First-principles data

Calculations on Y-doped polar orthorhombic (Pca2_1) ZrO$_{2}$ with Y on 6.25% of cation sites, compensating vacancies on 1.56% and uncompensated vacancies on 1.56% of the O sites (σ = 0, Zr$_{30}$Y$_{2}$O$_{62}$ SQS (one configuration), monodomain, direction 1 = longest axis, direction 3 = +P defined from the fluorite structure) with r2SCAN+rVV10 (remark: not checked against measurements) yield an elastic stiffness constant C$_{11}$ of 350 GPa, an elastic stiffness constant C$_{22}$ of 367 GPa, an elastic stiffness constant C$_{33}$ of 359 GPa, an elastic stiffness constant C$_{23}$ of 123 GPa, an elastic stiffness constant C$_{13}$ of 113 GPa and an elastic stiffness constant C$_{12}$ of 144 GPa.
Calculations on the reaction O-H* + PCl3 → O-PCl2* + HCl on OH-terminated amorphous SiO$_{2}$ (4.1 OH nm⁻²) (1.45 nm² supercell) with optB88-vdW//r2SCAN+rVV10 (remark: r2SCAN+rVV10 missed its lab check on barriers; one patch of a glass that a learned potential made; the slab has a lower form) yield an energy barrier with respect to the adsorbed state of 1.42 eV and a TS energy relative to separated reactants of 0.60 eV.
With r2SCAN-D4/SMD//B3LYP-D4, we obtain for the aqueous cleavage of the Si-O bond of SiF2-O in the ring SiF2O(SiH2O)4 (a cluster model of SiO2) by acid hydrolysis with H3O⁺ (extra explicit waters: 3, etchant: 1 M, mechanism: associative, path: alternative to the lowest found) (remark: this method missed its lab check; probably too high, as the hydronium must stay beside the bond) a Gibbs energy of activation at 25 °C taken as the largest increase from the reactants or any preceding minimum of 74.8 kJ mol⁻¹.
With PBEsol ΔSCF on r2SCAN+rVV10 geometries, we obtain for a C atom (in C5H7O; bonded to H and 2 C) of reacted acetylacetone (enol) (split into C5H7O (on Ta) and OH (on Ta)) on clean cubic TaN(100) in a distorted geometry (θ = 0.65 nm⁻²) (remark: its lab check passed, but had no case like this; the thin slab distorts; the surface is metastable, as it has a lower form; the slab is probably too thin, so it may be 0.4 eV off; other products may be lower) a BE(C 1s) relative to the Fermi edge with single-line experimental calibration of 283.98 eV.
Calculations on Al (aluminum) [No. 225] ((111)[11-2] shear test under a steady hydrostatic tensile preload of 2 GPa, otherwise free to deform, stress and strain zeroed after preloading) with r2SCAN meta-GGA (remark: past the first instability in r2SCAN) yield an enthalpy per atom relative to the unsheared state at a shear strain of 17.5% of 42.9 meV/atom, an enthalpy per atom relative to the unsheared state at a shear strain of 19.2% of 49.3 meV/atom, an enthalpy per atom relative to the unsheared state at a shear strain of 21% of 56.1 meV/atom and an enthalpy per atom relative to the unsheared state at a shear strain of 24.5% of 68.6 meV/atom.
Calculations on a C atom (in C3H9Si; bonded to 3 H and Si) of reacted SiHMe3 (split into C3H9Si (on Ru) and H (on Ru)) on clean Ru(0001) (θ = 0.99 nm⁻²) with PBEsol ΔSCF on r2SCAN+rVV10 geometries (remark: not checked against measurements; other products may be lower) yield a core-level C 1s binding-energy shift (relative to C bonded to 3 H and Si in gaseous SiHMe3, after adding the adsorbate-free surface's work function) of -1.21 eV.
Calculations on a pair made of a monovacancy and an interstitial Li atom in c-silicon (charge +1, spin 1, about Cs symmetry, nucleus: Si with 3 Si at 2.35 to 2.36 Å, 3.97 Å from the atom with the most spin) with DD-PBE0 on HSE06 geometries yield a spin-up minus spin-down electron count in the atom's Voronoi cell of -0.069 electrons.
With r2SCAN-D4//PBE0-D3(BJ), we obtain for the gas-phase reaction Ti(NHMe)(NMe2)3 → TiH(NMe2)3 + HN=CH2 (remark: not checked against measurements) a H$_{TS}$ − H$_{reactants}$ at 298 K, single step of 210.1 kJ mol⁻¹.
Calculations on a free-standing Hf$_{0.5}$Zr$_{0.5}$O$_{2}$ slab (parent phase: polar orthorhombic Pca21, orientation: (100), cation layers: 6) (polar axis c, Hf and Zr in alternate planes, 1×2 cell, bare, doped with 1 Sr for Hf and 1 O vacancy per 51 Å² cell, dopants in the second cation layer at the face with the lower vacuum level before doping) with one-shot HSE06 on r2SCAN+rVV10 orbitals and geometries (remark: the same calculation in r2SCAN+rVV10 missed its lab check; includes a lasting rearrangement of the host) yield a segregation energy from the film's middle (negative if favorable) of -0.695 eV per Sr.
Calculations on an isolated system of one neutral aluminum atom and one neutral barium atom (most stable electronic state found, E = 0 for the dissociated atoms) with scalar-relativistic PBE0 (remark: not checked against measurements) yield an interatomic potential energy U(r) at r = 0.6 Å of 789.3 eV, an interatomic potential energy U(r) at r = 0.7 Å of 480.8 eV, an interatomic potential energy U(r) at r = 0.8 Å of 301.6 eV, an interatomic potential energy U(r) at r = 0.9 Å of 199.4 eV, an interatomic potential energy U(r) at r = 1 Å of 138.8 eV and an interatomic potential energy U(r) at r = 1.1 Å of 99.60 eV.
With HSE06 + transition-state theory with a kT/h prefactor, we obtain for a regular Ge-Ge bond near the interface of GeO2 on Ge(001) (1.1 Å into the Ge from interface 1, total charge +1, reaction: Ge-H-Ge → Ge-Ge + H on a nearby anion) (remark: one path at one site in one model; more than one step, with one saddle converged; the products have a lower arrangement; not checked against measurements) a log10 of the backward rate constant in s⁻¹, including ZPE correction, at 125 °C of -3.2 and a log10 of the backward rate constant in s⁻¹, including ZPE correction, at 400 °C of 3.6.
With r2SCAN meta-GGA, we obtain for H_i at the (011) twin boundary in MnP-type NiSi (area per solute atom of 0.66 nm²) (remark: not checked against measurements) a segregation energy of the most favorable segregation site, with respect to an interstitial site in bulk NiSi (negative for binding) of -0.12 eV.
Calculations on H2 adsorbed on a full inhibitor layer of acetic acid (bound by AcOH + OH* → C2H3O2* + H2O; 4.1 per nm²) on OH-terminated amorphous TiO$_{2}$ (4.1 OH nm⁻²) (1.46 nm² supercell) with HSE06-D3(BJ)//r2SCAN+rVV10 (remark: r2SCAN+rVV10 missed its lab check on layers' densities and losses; one patch of a glass that a learned potential made) yield an E$_{ads}$ of the molecule (negative = bound) of -0.09 eV.
With r2SCAN-D4//ωB97X-D3(BJ), we obtain for gaseous RhCl(CO) (name: carbonylchlororhodium) (remark: not checked against measurements; a ground state's spin is unsure) a vertical IE of 9.61 eV, an electron affinity at the fixed neutral geometry of 2.56 eV and an EA_ad of 2.78 eV.
Calculations on an O vacancy in amorphous In-Ga-Zn oxide (In:Ga:Zn = 3:2:1) (mean over samples) with HSE06 (relaxed in HSE06) + transition-state theory with r2SCAN prefactors (remark: a learned potential made the glass; not checked against measurements) yield a log10 of the defect diffusion coefficient in cm²/s for charge state +2 at 100 °C of -19.4, a log10 of the defect diffusion coefficient in cm²/s for charge state +2 at 200 °C of -15.5, a log10 of the defect diffusion coefficient in cm²/s for charge state +2 at 300 °C of -13.0 and a log10 of the defect diffusion coefficient in cm²/s for charge state +2 at 400 °C of -11.2.
With r2SCAN-D4//ωB97X-D3(BJ), we obtain for gaseous GaCl2(dmae) (name: dichloro(2-dimethylaminoethoxo)gallium) (remark: not checked against measurements) a vertical IE of 9.22 eV, an ionization energy (adiabatic) of 8.83 eV, an adiabatic EA (anion rearranges during geometry optimization) of 0.51 eV and a VDE of the rearranged anion of 3.06 eV.